HSE gives the (10-10) surface plane of K2CsAt3 (P-3m1) (9.0 Å thick layer) a calculated E_gap of 3.1 eV. HISS predicts that the (100) surface plane of YHOSe (P21/m) (10.3 Å thick layer) has a calculated E_gap of 3.6 eV. r²SCAN gives Al2Zn2Gd (Fmmm) a calculated E_gap of 0.0 eV. HSE predicts that ordered In0.4Ga0.6As0.6Sb0.4 (Imm2) has a calculated E_gap of 0.2 eV. HSE gives ordered PbSe0.375Te0.25S0.375 (P2/m) a calculated E_gap of 0.6 eV. HSE predicts that the (100) surface of MgGaNO (Pca21) (11.2 Å film) has a calculated E_gap of 2.9 eV. HSE gives the (11-20) surface plane of VMnRbCl6 (P312) (9.5 Å thick layer) (remark: doubtful: the cells may differ in a second way, such as a distortion that only some of them made, so their differences needn't come from the stated change) a calculated E_gap of 2.3 eV. HSE gives the (10-10) surface plane of SnPb3S4 (R-3m) (6.0 Å thick layer) (remark: doubtful) a calculated E_gap of 0.5 eV. HSE gives the (100) surface of Pd8CuIn2 (C2/m) (20.0 Å film) a calculated E_gap of 0.0 eV. HSE gives Co4Zr3Ge4 (Immm) a calculated E_gap of 0.0 eV. HSE gives the (110) surface plane of LiKO (Cmce) (12.8 Å thick layer) a calculated E_gap of 2.6 eV. HSE gives the (001) surface plane of scheelite-type RbO4I (9.7 Å thick layer) (remark: doubtful: two programs disagree under PBEsol) a calculated E_gap of 4.9 eV. HSE predicts that the (110) surface plane of RhLaBa2O6 (Fm-3m) (9.0 Å thick layer) has a calculated E_gap of 0.0 eV. LAK gives HfCa6Se5S3 (Fmm2) a calculated E_gap of 2.6 eV. r²SCAN predicts that the (010) surface plane of Mo3W2V3 (Immm) (8.7 Å thick layer) has a calculated E_gap of 0.0 eV. rev-vdW-DF2 gives Ga2RaBr6 (R3) a calculated E_gap of 3.0 eV.